DFT results

| Formula | Space group | Case | Theory | Remark | Result |
|---|---|---|---|---|---|
| orthorhombic NiCo$_3$Fe$_3$ | Fmm2 | - | r²SCAN | - | ΔH$_f$ -0.07 eV atom⁻¹ |
| NdAs2O4Cl | No. 123 | - | GGA-PBEsol | - | average volume per atom 14.0 Å^3/atom |
| Mn2Ir3Ge | P63/mmc | - | PET-OMat-S (machine-learned potential) | not the ground state | lowest optical phonon frequency at Γ (imaginary shown as negative) -69.52 cm⁻¹ |
| rhombohedral CoMn$_3$Nb$_2$ | R$\bar{3}$m | - | r²SCAN | - | unit cell dimension a 4.672 angstrom; c-axis length 12.15 angstrom; density 8.881 g/cm^3; mean NN distance 2.491 angstrom |
| CuMn2NbO6 | R3 | - | HSE | - | ΔH$_f$ -1.88 eV atom⁻¹ |
| monoclinic MoCoSe$_4$ | P2/c | - | GGA-PBEsol | - | ⟨d⟩ from the Co site to its 6 NNs 2.346 angstrom |
| BaSrPbF6 | Imm2 | +2% uniaxial strain along [100] | PET-OMat-S (machine-learned potential) | - | strain energy E$_s$ 1.488 meV/atom; uniaxial tensile stress (negative in compression) 1.295 GPa |
| trigonal Ta$_2$K$_2$Se$_3$S | P3m1 | - | GGA-PBEsol | - | electron effective mass m* 0.69 m_e |
| tetragonal Ga$_2$Pt$_2$La | P4/nmm | - | PET-OMAD-S (machine-learned potential) | - | elastic stiffness coefficient c$_{44}$ 38.90 GPa; Poisson's ratio from the Hill-averaged bulk and shear moduli 0.428; isotropic aggregate V$_P$ 3.526 km/s; S-wave velocity of the polycrystalline material 1.252 km/s; Debye temperature Θ$_D$ from the average sound velocity 158.8 K |
| monoclinic Co$_2$FeGe$_4$ | C2/m | (001) in-plane biaxial strain of +1.6% | MACE-MPA-0 (machine-learned potential) | - | strain energy E$_s$ 3.499 meV/atom; ⟨σ$_∥$⟩ (tension positive) 2.311 GPa |
| tetragonal Bi$_2$FeBa$_7$O$_2$ | I4/mmm | - | TASK | doubtful | density of states N(E) averaged over approximately E$_F$ ± 0.4 eV 0.192 states/eV per atom; spin polarization near the Fermi level -49.24 % |
| Ba2CdBi2 | Cmc21 | - | DFT-LDA | doubtful: it includes the strain energy of another functional's geometry | ΔH$_f$ -0.80 eV atom⁻¹ |
| monoclinic NiPtCoFe | P2/m | (100) in-plane biaxial strain of +2% | PET-OMat-S (machine-learned potential) | - | average volume per atom 12.8 Å^3/atom |
| triclinic BiPd$_4$InSb$_2$ | P1 | - | GGA-PBEsol | - | calculated E$_g$ 0.00 eV |
| triclinic Ga$_2$Ag$_2$STe$_3$ | P1 | P1 atomic arrangement with 58% mixed pairs | HSE | doubtful: it includes the strain energy of another functional's geometry | ΔH$_f$ -0.38 eV atom⁻¹ |
| trigonal VTiS$_2$Se$_2$ | P$\bar{3}$m1 | - | DFT-LDA | doubtful; without LO-TO splitting | highest optical phonon frequency at Γ 414 cm⁻¹ |